Computed values

Crystal & Symmetry & Functional & Remark & Result \\
\hline
SnO & Pmn2$_{1}$ & r²SCAN+rVV10 & doubtful: it includes the strain energy of another functional's geometry & E − E(Cmc21) -55.04 meV per atom \\
Ba$_{2}$ZrNbO$_{6}$ & Fm-3m & MACE-MPA-0 (machine-learned potential) & - & bulk modulus B$_{0}$ 150 GPa \\